{"formula": "cubic SnS2", "sg": "Fd-3m", "case": "uniaxial [001] strain of -2.4%", "xc": "HSE", "atomic volume [Å^3/atom]": 23.4}